| Formula | Space group | System | Functional | Remark | Result |
|---|---|---|---|---|---|
| the reaction HCOOH* → COOH* + H* on Mo(110) precovered with 6.2 O per nm² | - | 1.12 nm² cell | optB88-vdW//rev-vdW-DF2 | the same calculation in rev-vdW-DF2 missed its lab check on clean surfaces' barriers; the barrier may be too high, as the path starts above the reactants' lowest state; the layer rearranges into a higher form than its reference, and a lower one may exist | activation barrier relative to the adsorbed reactant 0.52 eV |
| hafnon (hafnium orthosilicate) | - | nitrogen incorporated on the oxygen sublattice (N_O), net spin 2 μB at charge +3 and 1 μB at charge +2, in a metastable form at charge +2 | DD-r2SCAN | one charge is never the lowest (negative U); the same atoms are lower as another defect; the spin is unsure | (3+/2+) level relative to the valence band maximum 2.40 eV; (3+/2+) level's depth below the conduction band minimum 6.18 eV |
| amorphous In-Ga-Zn-O (In:Ga:Zn = 3:2:1) | - | interstitial H (charge +1) | r²SCAN | not checked against measurements; a learned potential made the glass; with the core hole its sign may differ; some sites include a lasting rearrangement of the glass | site-to-site 1σ variation in the initial-state O 1s CLS for 32 sites, each an average over O within 4 Å of the defect other than hydroxyl O, relative to the same atoms without the defect 0.06 eV |
| a shorted capacitor of polar (Pca21) Hf0.5Zr0.5O2 (001) between Mo(110) electrodes | - | 8 cation planes thick, ordered alloy, bcc Mo strained to fit the film, abrupt single-domain model, polarization counted from cubic fluorite, with Ru in place of the metal of the electrode's first plane at its top interface, polarized toward the top interface | RPBE on r2SCAN+rVV10 geometries | the same calculation in HSE06 missed its lab check; an electrode reconstructed | electron Schottky barrier height with polarization pointing away from the interface 1.52 eV; electron SBH at the interface on the head side of the polarization vector 2.36 eV; p-type SBH (polarization away from the interface) 2.65 eV; Φ_p (P pointing toward the interface) 1.82 eV |
| hydroxylated anatase TiO₂(001) surface (4.7 terminal OH/nm²) | - | surface Ti atom (bonded to 6 O; 1.4 Å below the adsorbate-free surface's top heavy atom) beside intact adsorbed Si(nPr)(OMe)3, coverage 0.78 per nm² | PBEsol ΔSCF on r2SCAN+rVV10 geometries | its lab check passed, but had no case like this; the real surface's full reconstruction is left out; its calibration, in a metal, may not carry over; less sure for a transition metal in a compound | BE(Ti 2p3/2) relative to E_vac of the surface prior to adsorption (single-line experimental calibration) 462.88 eV |
| gas-phase dissociation AlMe2(AsH3)⁻ (in loosely held pieces) → AlMe(AsH3)⁻ + CH3 | - | - | ωB97M-V//ωB97X-D3(BJ) | not checked against measurements | 0 K dissociation energy 2.83 eV |
| a parallel bilayer of GaSe-type AlS on GaS in AbbA BccB stacking | - | sites lettered from the bottom, anions in capitals, strained to a common lattice | rev-vdW-DF2 | not checked against measurements | VBM energy with the top-side vacuum level set to zero -6.167 eV; CBM vs. vacuum (top surface) -4.333 eV |
| aluminium nitride | - | pair made of calcium incorporated on the aluminum sublattice and boron incorporated on the aluminum sublattice (Ca_Al–B_Al), in its lowest form at each charge | HSE | not checked against measurements | ΔE^f (q = -1, E_F = E_v, hydrostatic, ΔV/V_0 = -1.5%) 122 meV; ΔE^f (q = -1, E_F = E_v, hydrostatic, ΔV/V_0 = +1.5%) -130 meV; strain-induced shift in formation energy under +2% in-plane biaxial strain on (001), q = -1, E_F = E_VBM -711 meV; change in defect formation energy at -1% strain under uniaxial stress along [100] for charge state -1, most favorable orientation, Fermi level at the VBM 21 meV; change in defect formation energy at +1% strain under uniaxial stress along [100] for charge state -1, most favorable orientation, Fermi level at the VBM -174 meV |
| gallium(III) nitride | - | pair made of manganese incorporated on the gallium sublattice and calcium incorporated on the gallium sublattice (Mn_Ga–Ca_Ga), charge -1, spin 2, about Cs symmetry, nucleus: Ga with 4 N at 1.92 to 1.96 Å, 3.21 Å from the atom with the most spin, mean of 2 alike | HSE | - | ⁶⁹Ga quadrupolar coupling constant C_Q -4.91 MHz; EFG asymmetry parameter η 0.35; net spin within the atom's Voronoi cell 0.012 electrons; atomic s spin population ρ_s (PAW sphere) 0.003 electrons; atomic p spin population ρ_p (PAW sphere) 0.005 electrons; d-orbital spin population in the atom's PAW sphere 0.003 electrons |
| titanium monocarbide | Fm3̄m | Na solute, rich limits set by the pure elements or spontaneous vacancies, ignoring other compounds | PBEsol on r2SCAN geometries | not checked against measurements | equilibrium E_a for interstitial diffusion from the ground-state site, Ti-rich 3.78 eV; equilibrium E_a for interstitial diffusion from the ground-state site, C-rich 4.45 eV |
| a shorted capacitor of polar (Pca21) Hf0.5Zr0.5O2 (001) between Hf-ended HfN(111) electrodes | - | 8 cation planes thick, ordered alloy, rock-salt HfN strained to fit the film, abrupt single-domain model, polarization counted from cubic fluorite, polarized from bottom to top, with one O moved from the film's outermost layer into the electrode at the bottom interface, one per 79 Å², neutral cell | r2SCAN+rVV10 | not checked against measurements; the electrode is strained by up to 5.3%; the film became distorted at an interface | distance between the vacant site and its nearest Zr neighbour in the relaxed structure 2.13 angstrom; distance between the vacant site and its nearest O neighbour in the relaxed structure 2.60 angstrom; distance between the vacant site and its nearest N neighbour in the relaxed structure 2.64 angstrom; distance between the vacant site and its nearest Hf neighbour in the relaxed structure 2.08 angstrom; nearest N distance from the moved O, relaxed geometry 2.17 angstrom; nearest Hf distance from the moved O, relaxed geometry 1.95 angstrom |
| extra W atom in porous organosilicate glass (SiCOH) with two methyl groups to three Si | - | charge 0, mean over cells | r²SCAN | not checked against measurements; the glass is a bond-switching model; a saddle is unconfirmed; a lower path may be missing; charge or spin leaves the guest in some cells; an electronic state is unsure | diffusion barrier for 10 Å of travel starting at the global-minimum site 4.89 eV |
| 2×1-reconstructed (100) face of silicon with one hydrogen atom chemisorbed on every dimer atom | - | band of the O-C stretch of CH3 bonded to O (mixed with the symmetric Hf-O stretch of O bonded to C and Hf; the higher in wavenumber of 2 such; one mode per cell) at the reacting site after the step Si-H* + Hf(OMe)4 → Si-Hf(OMe)3* + MeOH, 1.2 nm² cell | rev-vdW-DF2 | the product may have lower forms | wave number (harmonic) 1189 cm⁻¹ |
| Pt adatom on Ag(100) | - | - | RPBE | the same calculation in r2SCAN+rVV10 missed its lab check on metal adatoms | adatom adsorption energy E_ads (gas-phase atom as zero, negative if bound) -3.691 eV |
| gaseous NiPr2⁺ | - | singlet, rearranged, cation of: diisopropylaminyl radical | ωB97X-D3(BJ) | - | Hirshfeld atomic charge of N -0.01 e |
| amorphous In-Ga-Zn-O (In:Ga:Zn = 5:1:6) | - | Zn atom (bonded to 5 O; 2.61 Å from the defect) at interstitial H (charge +1; as a hydroxyl; nearest metals Zn at 2.4 Å, Ga at 2.6 Å, Zn at 2.6 Å, Zn at 2.7 Å and In at 2.8 Å) | r²SCAN | such values missed their lab check; a learned potential made the glass; the sign means little, as η is near 1 | ⁶⁷Zn quadrupole coupling constant (C_Q) -17.7 MHz; EFG asymmetry parameter η 0.90 |